First-principles data

We ran HSE on Zn/Mo co-substituted wurtzite GaN with cation-site fractions of 37.5% Zn and 12.5% Mo (stress-free, one quasi-random Ga24Zn18Mo6N48 cell) (remark: the same calculation in r2SCAN+rVV10 missed its lab check; only r2SCAN+rVV10 found the lowest electronic state) and found that its in-plane optical dielectric constant (perpendicular to c) is 6.35 and its extraordinary component of the high-frequency dielectric tensor, E ∥ c is 6.77.
When Mg/Si co-substituted wurtzite Al0.67Sc0.33N with cation-site fractions of 2.08% Mg and 2.08% Si (stress-free, one quasi-random Al30Sc16SiMgN48 cell) is calculated with r²SCAN (remark: the same calculation in r2SCAN+rVV10 missed its lab check), the in-plane optical dielectric constant (perpendicular to c) is 4.94 and the extraordinary component of the high-frequency dielectric tensor, E ∥ c is 5.19.